[r2SCAN] Zr3Ti gate electrode on HfO2 (remark: a learned potential made the glass): vacuum WF of the gate electrode with the dielectric removed = 3.488 eV, ideal work of separation with unrelaxed surfaces = 3.750 J/m²
[r2SCAN+rVV10 with HSE06 band edges] film of Fm-3m SrO(100) on I-42d CaGeN2(100): VBO (SrO − CaGeN2) = -0.77 eV, CBO (SrO − CaGeN2) = -0.01 eV
[r2SCAN+rVV10] Pm-3m ErMg(110)/Ia-3 Gd2O3(110) (remark: this method failed a lab check: work of separation): work of separation (WoS) = 1.93 J/m²
[r2SCAN+rVV10 with HSE06 band edges] Pnma Co2Si(001)/I23 Bi12SiO20(110) contact (remark: this method failed a lab check: a barrier's change between two metals on one substrate): p-type barrier height = 2.12 eV
[r2SCAN+rVV10 with HSE06 band edges] film of F-43m ScAuSn(110) on Fd-3m La2Hf2O7(110): VBO (ScAuSn − La2Hf2O7) = 3.88 eV, CBO (ScAuSn − La2Hf2O7) = -1.87 eV
[r2SCAN+rVV10] Ag(111) deposited on ZnTiO3(10−14) (remark: this method failed a lab check: a work of adhesion's change between two substrates): interfacial cleavage energy = 0.78 J/m², work of adhesion (capped at twice the metal surface energy) = 0.78 J/m², wetting angle θ = 112 deg
[r2SCAN+rVV10] F-43m CdTe(110)/Pm-3m SrTiO3(110): work of separation (WoS) = 0.38 J/m², d_min (film–substrate) = 2.22 angstrom, interfacial dipole shift = 0.53 eV
[r2SCAN+rVV10] Fm-3m Co2MnSi(111)/P-3m1 Er2O2Se(0001) (remark: this method failed a lab check: work of separation): work of separation (WoS) = 2.49 J/m²